DFT results

gaseous BMe2(NCO), name: (isocyanato)dimethylborane by CCSD(T)//ωB97X-D3(BJ) (remark: not checked against measurements) → vertical ionization energy 10.55 eV, adiabatic ionization energy 10.08 eV